Q: What does PBE0-D3(BJ) on a saddle from the learned potential OrbMol-v2 give for the gas-phase ligand exchange TiCpCl3 + AlH3 → TiHCl3 + AlH2Cp (remark: not checked against measurements; DFT didn't confirm this saddle)?
A: The transition-state electronic energy relative to the separated reactants (singlet path, step 2 of 2) is -8.8 kJ/mol.